crystal & symmetry & functional & result \\
\hline
GaIn4BAs6 & Cm & DFT (r2SCAN) & mean distance from In to its 4 nearest neighbours 2.617 Å \\
ordered Al0.25In0.75As0.25Sb0.75 & #8 & DFT (r2SCAN) & mean distance from In to its 4 nearest neighbours 2.787 Å; mean distance from Al to its 4 nearest neighbours 2.631 Å \\